pristine Mo(110), surface Mo atom (bonded to 10 Mo, and to 2 Cl of the adsorbate; 0.1 Å above the adsorbate-free surface's top heavy atom) beside the adsorbed product of the step SiH2Cl* → SiH2* + Cl* (earlier: SiH2Cl2 dissociates at its bond to Cl), coverage 0.89 per nm² by PBEsol ΔSCF on r2SCAN+rVV10 geometries (remark: its lab check passed, but had no case like this; the product may have lower forms) => Mo 3d5/2 binding energy (referenced to the Fermi level, calibrated to one measured line) 227.83 eV, Mo 3d5/2 CLS relative to the substrate component -0.06 eV